Simulation summary

* MgIn2SnAs4 [I-42m], Zn substituting for Mg, 1 in 4: PET-MAD-S 1.6+D3(BJ) (machine-learned potential) substitutional energy 0.7 eV
* AuAl7 [Fm-3m], In substituting for Al (next to 12 Al), 1 in 56: optB88-vdW (remark: doubtful: it includes the strain energy of another functional's geometry) substitutional energy 1.0 eV
* ZnNi2Se4 [I41/amd], Al substituting for Zn, 1 in 4: PBEsol substitutional energy -0.4 eV
* Zr2HfScN [P2/m], Sn on the Zr site (Sn_Zr), 1/12 substitution: mBEEF (remark: doubtful: it includes the strain energy of another functional's geometry) substitutional energy 1.0 eV